Cl at the asymmetric 82° grain boundary (-1 3 -2)/(-1 0 1) in C54 TiSi2, lowest arrangement found, 4.97 solute atoms per nm², with a the shortest axis and c the longest | r²SCAN (remark: not checked against measurements; the solute changed the boundary's structure; a lower structure may exist) | segregation energy from its most stable site in bulk TiSi2 (negative if bound) (mean per solute atom) -3.76 eV